Calculated properties

When V4HfTiO10 (Amm2) is calculated with PBE0-1/3, the theoretical largest energy gap near the Fermi level is 4.211 eV, the theoretical energy gap between occupied and unoccupied states is 4.211 eV and the largest local magnetic moment (spin contribution) is 1.656 μ_B.

We ran GW (G₀W₀@r²SCAN) on Ge5Si (P2/m) and found that its theoretical largest energy gap near the Fermi level is 0.742 eV and its theoretical energy gap between occupied and unoccupied states is 0.742 eV.

When a gallium dopant on a silicon site (Ga_Si) (site 2 of 2) in As4 Hg1 Mg1 Si2 (I-4) (1/16 substitution) is calculated with SOGGA, the theoretical largest energy gap near the Fermi level is 0.723 eV and the theoretical energy gap between occupied and unoccupied states is 0.000 eV.

When Se substituting for Bi in K4Na2AsBi (P-6m2) (1 in 4) is calculated with r²SCAN0, the theoretical largest energy gap near the Fermi level is 0.428 eV and the largest local magnetic moment (spin contribution) is 0.008 μ_B.

When a nitrogen dopant on an oxygen site (N_O) (site 3 of 3) in a sheet of Np1 O5 Se1 (dopant: N, 5%) is calculated with HSE06 (remark: doubtful), the theoretical largest energy gap near the Fermi level is 2.540 eV.

When a neutral yttrium monovacancy (V_Y) in Cl6 Na1 Tl2 Y1 (R-3) (periodic cell with 40 atoms) is calculated with HISS, the theoretical largest energy gap near the Fermi level is 2.576 eV, the theoretical energy gap between occupied and unoccupied states is 1.638 eV, the total spin moment m_s of the cell is 1 μ_B and the largest local magnetic moment (spin contribution) is 0.301 μ_B.

When Br substituting for S (site 1 of 4) in Bi5SbS4Te5 (P3m1) (1 in 12) is calculated with HSE06+D3(BJ), the theoretical largest energy gap near the Fermi level is 0.391 eV and the theoretical energy gap between occupied and unoccupied states is 0.000 eV.

When a sulfur dopant on a selenium site (S_Se) in Al2 Mg1 Se4 (P-42m) (1/16 substitution) is calculated with HSE12, the theoretical largest energy gap near the Fermi level is 3.383 eV and the theoretical energy gap between occupied and unoccupied states is 3.383 eV.